Simulation summary

Q: What does RPBE give for Ni substituting for Si at the coincidence NiSi2–TiN interface (Si-terminated NiSi2(111), N-terminated TiN(111)) (Γ = 1/0.88 nm⁻² (antisite atoms), 7:12 surface-cell registry, azimuthal rotation 10.9°, TiN strained -2.8% and -2.8%) (remark: the same calculation in r2SCAN missed its lab check; an idealized interface, with no sites tried inside the TiN; the conductor would break within itself first; the fracture surfaces are metastable)?
A: The ΔW_sep per antisite (Rice–Wang), antisite on the NiSi2 fracture surface, negative if embrittling is -0.64 eV.